DFT results

Formula; Space group; Case; Method; Ground-state Bader charge of Rh [e]
monoclinic hafnium dioxide; P21/c; Rh_i, charge -1, atom: Rh with 4 O at 2.02 to 2.50 Å and 5 Hf at 2.55 to 2.83 Å, part of the defect; r²SCAN; -0.22